Calculated properties

According to r2SCAN meta-GGA, K2VO2(PO4) [P21/c] has a rms displacement along one axis at 298 K (K) of 0.165 Å, a rms displacement along one axis at 298 K (V) of 0.119 Å, a rms displacement along one axis at 298 K (P) of 0.115 Å and a rms displacement along one axis at 298 K (O) of 0.149 Å.
According to r²SCAN+U, pyroxene SrCoGe2O6 has a rms displacement along one axis at 298 K (Sr) of 0.084 Å, a rms displacement along one axis at 298 K (Co) of 0.076 Å, a rms displacement along one axis at 298 K (Ge) of 0.068 Å and a rms displacement along one axis at 298 K (O) of 0.087 Å.